{"formula": "MnVO4", "sg": "P-1", "xc": "r2SCAN+U", "shear modulus [GPa]": 82, "Young's modulus [GPa]": 205}
{"formula": "monoclinic Mg8Mn2Ni3O13", "sg": "Cm", "xc": "r2SCAN+U", "shear modulus [GPa]": 114, "Young's modulus [GPa]": 281}
{"formula": "monoclinic In2MgN22P12", "sg": "Pm", "xc": "DFT (r2SCAN)", "shear modulus [GPa]": 43, "Young's modulus [GPa]": 111}
{"formula": "α-Al2O3", "sg": "R-3c", "xc": "DFT (r2SCAN)", "shear modulus [GPa]": 165, "Young's modulus [GPa]": 407, "experimental value": "shear modulus = 162 GPa (corundum), Young's modulus = 400 GPa (corundum, ceramic, sintered)"}
{"formula": "rhombohedral F3LiMn", "sg": "R-3", "xc": "r2SCAN+U", "shear modulus [GPa]": 25, "Young's modulus [GPa]": 67}
{"formula": "monoclinic As4Mg", "sg": "P2_1/c", "xc": "DFT (r2SCAN)", "shear modulus [GPa]": 31, "Young's modulus [GPa]": 77}
{"formula": "trigonal CsKSb2Sn2", "sg": "P3m1", "xc": "r2SCAN+rVV10", "shear modulus [GPa]": 15, "Young's modulus [GPa]": 38}
{"formula": "Ca2ScTaO6", "sg": "P-1", "xc": "DFT (r2SCAN)", "shear modulus [GPa]": 97, "Young's modulus [GPa]": 243}